Simulation summary

Si_Hf near the a-HfO2/a-InGaZn4O7 interface, 1.2 Å into the amorphous HfO2 from interface 1, at a site bonded to 5 O, Fermi level at the VBM of amorphous InGaZn4O7, against Si and hcp Hf by r²SCAN (remark: one site in one model; includes a wider rearrangement of the stack; not checked against measurements) -> ΔEf, charge state 0 1.88 eV
an O vacancy near the interface of HfO2 on GaN(0001), 1.9 Å into the amorphous HfO2 from interface 2, the N face, (000-1), of GaN against HfO2, at a site bonded to 2 Hf, Fermi level at the VBM of GaN, against O2 molecules by HSE (remark: one site in one model; a nearby site is lower; a lower state of another sort isn't counted; includes a wider rearrangement of the stack; not converged with the cell's size; a lower structure may be missing; not checked against measurements) -> ΔEf, charge state +2 -1.29 eV
interstitial H near the interface of SiO2 on relaxed Si0.25Ge0.75(001), 1.5 Å into the amorphous SiO2 from interface 2, bonded to 1 O at charge +1, bonded to 1 Si at charge -1, Fermi level at the VBM of Si0.25Ge0.75, against H2 molecules by HISS (remark: one site in one model; the H stays a proton, with its electrons on the stack's own atoms; not checked against measurements) -> ΔEf, charge state 0 1.38 eV
Si vacancy near the Al2O3/Si(001) interface, 1.8 Å into the Si from interface 2, the lower (001) face of Si against Al2O3, at a site bonded to 4 Si, Fermi level at the VBM of Si, against Si by r²SCAN (remark: one site in one model; the defect moves or rebonds away from this site; includes a wider rearrangement of the stack; not checked against measurements) -> ΔEf, charge state 0 1.75 eV
interstitial oxygen in amorphous indium zinc oxide (In:Zn = 5:1), at a site where it rests at charge 0 as a peroxide ion, with O bonded to In at 2.26 Å, In at 2.33 Å, and O bonded to Zn at 2.06 Å, In at 2.29 Å, In at 2.36 Å, Fermi level at the conduction band minimum, against ½O2 by DD-PBE0 (remark: a learned potential made the glass; not checked against measurements, and a related check on crystals missed; one site in one model; includes a lasting rearrangement of the glass) -> ΔEf (charge -2) -1.19 eV
CHC(O)CC(O)O on Ir(100) by optB88-vdW//rev-vdW-DF2 (remark: the same calculation in rev-vdW-DF2 missed its lab check) -> E_form (ref. CH4(g), H2O(g), H2(g)) 4.70 eV
Al(Me-amd)(C2H5) on RuAl(110) terminated by both Al and Ru, Me-amd: N,N'-dimethylacetamidinate by RPBE//rev-vdW-DF2 (remark: the same calculation in rev-vdW-DF2 missed its lab check) -> ΔE_form (ref. Al(s), CH4(g), NH3(g), H2(g)) 5.40 eV
Ga on Hf's site near the interface of amorphous HfO2 on amorphous In3GaZn2O8, 0.1 Å into the amorphous In3GaZn2O8 from interface 1, at a site bonded to 6 O, Fermi level at the VBM of amorphous In3GaZn2O8, against α-Ga and hcp Hf by HSE (remark: one site in one model; a hybrid's energy for a metal is a doubtful reference; not checked against measurements) -> ΔEf, charge state +1 5.24 eV, ΔEf, charge state 0 6.91 eV, ΔEf, charge state -1 7.84 eV
atomic C adsorbed on Ru/Si-terminated CsCl-type RuSi(110) precovered with 12.3 Si per nm², 0.97 nm² cell by RPBE//rev-vdW-DF2 (remark: the same calculation in rev-vdW-DF2 missed its lab check on clean surfaces) -> E_f (vs. CH4(g), H2(g)) 2.35 eV, adsorption energy relative to that on the clean surface (positive = destabilized) -0.39 eV
oxygen vacancy in amorphous In–Hf–O (In:Hf = 5:1), mean over 5 sites with 3 In around the O site, Fermi level at the conduction band minimum, against ½O2 by HSE (remark: a learned potential made the glass; not checked against measurements) -> ΔEf (charge +2) 2.64 eV
Ga vacancy near the interface of Al2O3 on the Ga-terminated surface of GaAs(001), 0.1 Å into the GaAs from interface 1, the upper cation-terminated (001) face of GaAs against Al2O3, at a site bonded to 2 As + 3 O, Fermi level at the VBM of GaAs, against α-Ga by r²SCAN (remark: one site in one model; includes a wider rearrangement of the stack; the defect moves or rebonds away from this site; not converged with the cell's size; not checked against measurements) -> ΔEf, charge state +1 2.96 eV
atomic N adsorbed on Mo(110) precovered with 1.1 PhMe per nm², 1.75 nm² cell by rev-vdW-DF2 (remark: this method missed its lab check on clean surfaces) -> E_f (vs. NH3(g), H2(g)) -1.00 eV